Computed values

According to DFT-HSE06, SrCaYRuO6 (Pc) has a calculated energy gap of 2.81 eV.